formula; case; theory; remark; E_seg^FS (interstitial site in bulk Ti → most stable site on either fracture surface, negative = bound) [eV]
O at the [1-210](10-12) STGB in hcp Ti (tilt axis [1-210], boundary plane (10-12)); A = 0.81 nm² per solute; r2SCAN; "not checked against measurements; the host has moments that may be an artifact"; -0.06